tetragonal hafnium orthosilicate in I41/amd, pair made of a La dopant on a Hf site and an O vacancy (La_Hf–V_O), charge 0, spin 1/2, about Cs symmetry, nucleus: O with 1 Si at 1.62 Å and 2 Hf at 2.13 to 2.29 Å, 1.62 Å from the atom with the most spin, mean of 2 alike by r2SCAN on HSE06 geometries (remark: this charge is never the stable one) => ¹⁷O nuclear quadrupole coupling e²Qq/h -2.85 MHz, N↑ − N↓ in the atom's Voronoi cell 0.060 electrons
HZO in Pc, pair made of an Al dopant on a Hf site and an Y dopant on a Hf site (Al_Hf–Y_Hf), polar orthorhombic phase, Hf and Zr in alternate (001) planes, charge -1, spin 1/2, about C1 symmetry, nucleus: O with 1 Al at 1.99 Å, 1 Hf at 2.06 Å, 1 Zr at 2.21 Å and 1 O at 2.29 Å, 2.29 Å from the atom with the most spin by r2SCAN on HSE06 geometries (remark: this charge is never the stable one) => ¹⁷O nuclear quadrupole coupling e²Qq/h -3.40 MHz, N↑ − N↓ in the atom's Voronoi cell 0.272 electrons
m-zirconium oxide, pair made of a F dopant on an O site and a Ga dopant on a Zr site (F_O–Ga_Zr), charge -1, spin 1/2, on the O site with 3 Zr at a mean 2.09 Å, about C1 symmetry, nucleus: O with 3 Zr at 2.08 to 2.18 Å, 2.48 Å from the atom with the most spin by r2SCAN on HSE06 geometries (remark: this charge is never the stable one) => ¹⁷O nuclear quadrupole coupling e²Qq/h 0.28 MHz, N↑ − N↓ in the atom's Voronoi cell 0.037 electrons
monoclinic HfO2 in P21/c, Ba on Hf's site next to Ta on Hf's site, charge 0, spin 1/2, about C1 symmetry, nucleus: O with 3 Hf at 2.05 to 2.12 Å, 2.67 Å from the atom with the most spin by r2SCAN on HSE06 geometries (remark: this charge is never the stable one) => ¹⁷O nuclear quadrupole coupling e²Qq/h -0.53 MHz, N↑ − N↓ in the atom's Voronoi cell 0.027 electrons
magnesia, pair made of a F dopant on an O site and a Mg vacancy (F_O–V_Mg), charge +1, spin 1, about Cs symmetry, nucleus: O with 5 Mg at 2.12 to 2.23 Å, with the most spin by r2SCAN on HSE06 geometries (remark: HSE06, which gave the structure, may spread the hole too far) => ¹⁷O nuclear quadrupole coupling e²Qq/h -10.9 MHz, N↑ − N↓ in the atom's Voronoi cell 0.611 electrons
alpha-quartz SiO2 in P3221, As on Si's site next to Hf on Si's site, charge 0, spin 1/2, about C1 symmetry, nucleus: O with 2 Si at 1.62 to 1.63 Å, 4.23 Å from the atom with the most spin by r2SCAN on HSE06 geometries (remark: this charge is never the stable one) => ¹⁷O nuclear quadrupole coupling e²Qq/h -4.90 MHz, N↑ − N↓ in the atom's Voronoi cell 0.016 electrons